Task: estimate the RPBE//rev-vdW-DF2 result for the loss of one O atom from adsorbed OBO to the Rh(211) surface, leaving BO* and O* (remark: the barrier may be too low, as DFT didn't follow the whole path).
Answer: activation energy (Ea) relative to the adsorbed reactant state 1.58 eV

Q: What does RPBE//rev-vdW-DF2 give for Mo(PF) adsorbed on Mo(110) (remark: the same calculation in rev-vdW-DF2 missed its lab check; some starts fell apart, so it may be short-lived)?
A: The formation energy relative to Mo(s), HF(g), PH₃(g) and H₂(g) is -1.12 eV.